1. orthorhombic NiTa$_{2}$Se$_{5}$: MACE-MPA-0 (machine-learned potential) (remark: doubtful: it includes the strain energy of another functional's geometry) formation energy -0.73 eV per atom
2. CuAl(10-11) slab [#166], 9.6 Å film: EAM (force field) surface energy 1.36 J/m²
3. marcasite-type FeSe$_{2}$(010) slab, 17.4 Å film: PET-OMat-S (machine-learned potential) surface energy 0.83 J/m²
4. orthorhombic TaLaO$_{4}$, N on the O site (site 3 of 4), 1 in 16: GGA-PBE net spin moment of the cell 1 μB, largest spin moment on one atom 0.566 μB
5. NbCrSe$_{3}$S, atomically thin sheet: MACE-MPA-0 (machine-learned potential) (remark: doubtful: the cell and its end members may not have kept one structure) energy of mixing from CrNbSe4 and CrNbS4 as such sheets -22.43 meV/atom
6. PaNa$_{3}$F$_{8}$ [#139]: GGA-PBEsol calculated widest gap near the Fermi level 4.452 eV, calculated gap between filled and empty levels 4.452 eV
7. Li2PtSb [F-43m], (110) surface, 4.5 Å film: GGA-PBEsol (remark: doubtful: it includes the strain energy of another functional's geometry) surface energy 0.76 J/m²
8. TiO$_{2}$(B), (100)-oriented surface, 17.5 Å film: GGA-PBEsol (remark: doubtful: a label or description may not fit the structure that was computed) electron affinity 4.39 eV [experimental value: TiO2 (phase not stated): electron affinity = 4 eV]
9. ordered Ba$_{0.25}$Sr$_{0.75}$S [#221]: rSCAN hole mass (harmonic mean over directions) 0.589 m_e
10. PbSnBr2I2 [R3m], neutral I vacancy (next to 3 Sn), 24-atom cell, from the pure elements: PBE+D3(BJ) formation energy 2.73 eV
11. Sn2SSe [P21/m], sheet, 2 layers: r²SCAN+rVV10 ionization potential 4.51 eV
12. Hg$_{2}$SO$_{4}$ [#13]: r²SCAN+D3(BJ) hole mass (harmonic mean over directions) 0.512 m_e